Calculated properties

[harmonic transition-state theory on rev-vdW-DF2] reaction Rh(acac)(cod)* + O* → Rh(cod)* + CH3C(O)2CHC(CH3)O* on Rh(211), acac: acetylacetonate, cod: 1,5-cyclooctadiene (remark: this method missed its lab check on barriers; the path may rise further; a lower path, on which other bonds change too, may exist; the barrier may be far too high, as the path may not begin at the reactant's lowest pose; only an estimate, as no saddle converged): log10 of the forward reaction rate per site in s⁻¹ at unit coverages and 200 °C = -7.8, log10 of the forward reaction rate per site in s⁻¹ at unit coverages and 300 °C = -4.4, log10 of the forward reaction rate per site in s⁻¹ at unit coverages and 400 °C = -2.0, log10 of the site-normalized backward rate constant in s⁻¹ at unit coverages, 300 °C = -2.8
[harmonic transition-state theory on RPBE//rev-vdW-DF2] chlorine transfer from adsorbed Al(N(CH3)2)Cl to the Al/Ru-terminated RuAl(110) surface leaving adsorbed Al(N(CH3)2): log10(k_1/s⁻¹), forward step, T = 200 °C = 6.4, log10(k_1/s⁻¹), forward step, T = 300 °C = 7.4, log10(k_1/s⁻¹), forward step, T = 400 °C = 8.1, log10 of the site-normalized backward rate constant in s⁻¹ at unit coverages, 300 °C = 7.2
[harmonic transition-state theory on r2SCAN+rVV10//rev-vdW-DF2] Langmuir–Hinshelwood step Ir(CH2CHCH2)3* + O* → Ir(CH2CHCH2)2* + CH2CH(CH2)O* on the (211) surface of Ir precovered with 7.7 O per nm², surface cell area 1.82 nm² (remark: the same calculation in rev-vdW-DF2 missed its lab check on clean surfaces' barriers; the barrier may be too low, as DFT didn't follow the whole path; DFT didn't follow the whole path; may be too fast, as any rise to the separated fragments isn't counted): log10 of the forward reaction rate per site in s⁻¹ at unit coverages and 200 °C = -13.0, log10 of the forward reaction rate per site in s⁻¹ at unit coverages and 300 °C = -8.4, log10 of the forward reaction rate per site in s⁻¹ at unit coverages and 400 °C = -5.1
[harmonic transition-state theory on RPBE//rev-vdW-DF2] the reaction RuH2(PF3)4* → RuH2(PF3)3* + PF3* on Ru(0001) precovered with 7.5 O per nm², 1.59 nm² cell (remark: an adsorbed state may be short-lived; it may split as it lands; an earlier saddle may be higher; may be too fast, as any rise to the separated fragments isn't counted; further bonds break past the saddle; the reactant is unbound in this method, so this means little): log10(k_1/s⁻¹), forward step, T = 200 °C = 11.5, log10(k_1/s⁻¹), forward step, T = 300 °C = 11.7, log10(k_1/s⁻¹), forward step, T = 400 °C = 11.8
[harmonic transition-state theory on RPBE//rev-vdW-DF2] CH3N(CH2)CH2CH2N(CH3)CH3(a) → CH3N(CH3)CH2CH2N(CH2)CH2(a) + H(a) on CoSi2(110)-Co/Si (remark: the barrier may be too low, as DFT didn't follow the whole path): log10(k_1/s⁻¹), forward step, T = 200 °C = 1.9, log10(k_1/s⁻¹), forward step, T = 300 °C = 3.8, log10(k_1/s⁻¹), forward step, T = 400 °C = 5.1, log10 of the site-normalized backward rate constant in s⁻¹ at unit coverages, 300 °C = 6.0
[harmonic transition-state theory on optB88-vdW//rev-vdW-DF2] reaction Ni(CH2CHCH2)(Cp)* → Ni(CH2CHCH)(Cp)* + H* on Ni/Si-terminated NiSi(111) precovered with 1.9 (Cp) per nm², surface cell area 1.54 nm² (remark: the same calculation in rev-vdW-DF2 missed its lab check on clean surfaces' barriers; may be too fast, as any rise to the separated fragments isn't counted): log10(k_1/s⁻¹), forward step, T = 200 °C = 4.9, log10(k_1/s⁻¹), forward step, T = 300 °C = 6.3, log10(k_1/s⁻¹), forward step, T = 400 °C = 7.3, log10 γ (reaction probability per gas-phase collision with the surface, no blocking by the layer, 300 °C) = 0.0
[harmonic transition-state theory on r2SCAN+rVV10//rev-vdW-DF2] the reaction HCOOH* → CHOH* + O* on Mo(110) precovered with 2.7 N(CH3)2 per nm², 1.12 nm² cell (remark: the same calculation in rev-vdW-DF2 missed its lab check on clean surfaces' barriers; the barrier may be too high, as the path starts above the reactants' lowest state): log10(k_1/s⁻¹), forward step, T = 200 °C = 9.1, log10(k_1/s⁻¹), forward step, T = 300 °C = 9.9, log10(k_1/s⁻¹), forward step, T = 400 °C = 10.5, log10 of the site-normalized backward rate constant in s⁻¹ at unit coverages, 300 °C = -3.3
[harmonic transition-state theory on rev-vdW-DF2] AlCl2F* → AlClF* + Cl* on the Al-terminated NiAl(100) surface (remark: this method missed its lab check on barriers): log10(k_1/s⁻¹), forward step, T = 200 °C = 10.5, log10(k_1/s⁻¹), forward step, T = 300 °C = 11.0, log10(k_1/s⁻¹), forward step, T = 400 °C = 11.3, log10 of the site-normalized backward rate constant in s⁻¹ at unit coverages, 300 °C = 10.3, base-10 logarithm of the reactive sticking coefficient at 300 °C = 0.0